Simulation summary

Cu6MgO8 (Fm-3m)
functional: r2SCAN meta-GGA
E_f: -1.00 eV/atom

ScPS4 (P-1), no spin
functional: r2SCAN+rVV10
E_f: -1.08 eV/atom

NaAl(SeO4)2 (C2/m)
functional: r2SCAN meta-GGA
E_f: -1.46 eV/atom

Cr5Ge3C (P6_3/mcm)
functional: r2SCAN meta-GGA
E_f: 0.04 eV/atom

PdScTe3 (P4mm)
functional: r2SCAN+rVV10
E_f: -0.69 eV/atom

NiCr3O6 (Pc)
functional: r2SCAN+U
E_f: -2.03 eV/atom

SrV3NSe4 (C2/m)
functional: r2SCAN meta-GGA
E_f: -1.30 eV/atom

LaGeO2(PO4) (P-1)
functional: r2SCAN+rVV10
E_f: -2.75 eV/atom

Zr2FeZn (Fm-3m)
functional: r2SCAN meta-GGA
E_f: -0.15 eV/atom

In2WO3 (P-1)
functional: r2SCAN meta-GGA
E_f: -1.50 eV/atom

WPt3 (I4/mmm)
functional: r2SCAN meta-GGA
E_f: -0.25 eV/atom

MgNpRuO6 (P-31c)
functional: r2SCAN meta-GGA
E_f: -2.35 eV/atom

Nb3V2Ge (Fd-3m)
functional: r2SCAN meta-GGA
E_f: -0.17 eV/atom

Si3As2Se3 (R-3m)
functional: r2SCAN+rVV10
E_f: -0.08 eV/atom

RbLi(NO3)2 (I-42d)
functional: r2SCAN meta-GGA
E_f: -1.01 eV/atom

MgThN2 (Pnma)
functional: r2SCAN meta-GGA
E_f: -1.46 eV/atom

AlNbO3 (P321)
functional: r2SCAN meta-GGA
E_f: -2.83 eV/atom

MgSn2As2 (R-3m)
functional: r2SCAN meta-GGA
E_f: -0.26 eV/atom

V2Mn (I4/mmm)
functional: r2SCAN meta-GGA
E_f: -0.14 eV/atom

Cu3AgPO2 (P1)
functional: r2SCAN+rVV10
E_f: -0.78 eV/atom

Rh3Pt5Zn4 (P4/mmm)
functional: r2SCAN meta-GGA
E_f: -0.41 eV/atom

Ba2FeCoZn2As4 (P-4m2)
functional: r2SCAN meta-GGA
E_f: -0.72 eV/atom

V2OS3 (C2/m)
functional: r2SCAN+rVV10
E_f: -1.40 eV/atom

AlRuO4 (P2_1/c)
functional: r2SCAN meta-GGA
E_f: -1.98 eV/atom

La2NiO5 (C2/c)
functional: r2SCAN meta-GGA
E_f: -2.54 eV/atom

Ti (P6/mmm)
functional: r2SCAN meta-GGA
E_f: 0.00 eV/atom

Ti6Fe7Zn5 (P-3m1)
functional: r2SCAN meta-GGA
E_f: -0.22 eV/atom

ordered AgIn0.5Al0.5O2 (C2/m)
functional: r2SCAN meta-GGA
E_f: -1.66 eV/atom

AgRuS3 (P2_1)
functional: r2SCAN+rVV10
E_f: -0.44 eV/atom

Zn3NiTe5 (Cmcm)
functional: r2SCAN+rVV10
E_f: -0.20 eV/atom

MgPd5P4 (I4/mcm)
functional: r2SCAN+rVV10
E_f: -0.53 eV/atom

K4Cu4OCl10 (C2/c)
functional: r2SCAN+U
E_f: -1.41 eV/atom